DFT results

Q: What does r2SCAN give for Ca2Ni3AlP4 (P-4m2)?
A: The volume-specific absorption cross-section σ_abs/V of a small sphere in H₂O (400–700 nm) is 13 μm²/μm³ and the volume-specific absorption cross-section σ_abs/V of a small sphere in H₂O (700–1350 nm) is 10 μm²/μm³.

Task: estimate the r2SCAN result for Ca3Ni2Ge4 (C2/m, No. 12).
Answer: position of the reflectivity dip 440 nm and reflectance at the local minimum of the reflection spectrum 38 %

Q: What does r2SCAN give for CaMgPd2 (P4/mmm, No. 123)?
A: The width of the hyperbolic region is 0.11 eV and the avg. Im ε_inter for λ from 800 to 2500 nm is 41.

Task: estimate the r2SCAN+rVV10 result for PdSO4 (Cc).
Answer: bulk modulus divided by modulus of rigidity 1.37, longitudinal speed of sound 4.11 km/s, transverse sound velocity 2.50 km/s, average elastic wave velocity vm 2.76 km/s, Debye temperature θD 345 K and minimum lattice contribution to the thermal conductivity 0.89 W/(m·K)

Task: estimate the r2SCAN result for IrF4 (iridium tetrafluoride) (P212121, No. 19).
Answer: average Bader volume of Ir 12.2 Å³ and average Bader volume of F 12.6 Å³

Task: estimate the r2SCAN+rVV10 result for BaFeP (P4/nmm, No. 129).
Answer: Ba 5p PDOS per atom integrated over occupied states 6.0, Ba 5p-band center vs. EF (occupied states) -14.22 eV, Fe 3d PDOS per atom integrated over occupied states 6.8, Fe 3d-band center vs. EF (occupied states) -2.81 eV, P 3p PDOS per atom integrated over occupied states 4.3 and P 3p-band center vs. EF (occupied states) -3.92 eV

Q: What does r2SCAN give for La4Y3 (Immm, No. 71)?
A: The heat of formation is 0.03 eV per atom.

Q: What does r2SCAN+rVV10 give for C9H23N3Si (P-1, No. 2)?
A: The average Bader volume of N is 10.8 Å³, the average Bader volume of H is 7.0 Å³, the average Bader volume of Si is 4.6 Å³ and the average Bader volume of C is 9.8 Å³.

Task: estimate the r2SCAN result for Y2RuPdAl4 (Amm2, No. 38).
Answer: Pd NQCC (absolute value) 70.6 MHz and maximum palladium nuclear quadrupole resonance (NQR) frequency 19.6 MHz

Task: estimate the r2SCAN+rVV10 result for MgIBr (P21/m, No. 11).
Answer: hole DOS mass mdh 2.5 mₑ, Nv at 300 K 9.9e+19 cm^-3 and splitting of the top two valence bands 0.20 eV

Q: What does HSE06 give for C14H14F3NO3 (P-1)?
A: The calculated lowest direct bandgap is 2.94 eV and the calculated E_gap with SO coupling is 2.84 eV.

Task: estimate the r2SCAN+rVV10 result for C10H15N3OS (P-1, No. 2).
Answer: valence-band hole effective mass at an angle of 3° to c 2.8 mₑ and mh* (5° from a*) 8.3 mₑ